DFT results

Task: estimate the transition-state theory on r2SCAN+rVV10 (no better than guessing on published processes) result for the initial uptake of HfCl4 after the inhibitor CF3COOH (100 Pa; a full layer wherever it stays) on bare W(110) versus amorphous Si3N4 with 4.3 NH2 and 4.3 NH per nm² (precursor pressure at the surface 10 Pa) (remark: this method missed its lab check on sticking probabilities; first steps on ideal surfaces, not a film's selectivity; one patch of a glass that a learned potential made; the slab has a lower form; this approach missed its lab check on selectivity; uptake on Si3N4 is rough; uptake on W(110) is rough).
Answer: log10(R_W(110)/R_Si3N4) for uptake at 150 °C 8.9 and log10(R_W(110)/R_Si3N4) for uptake at 250 °C 7.3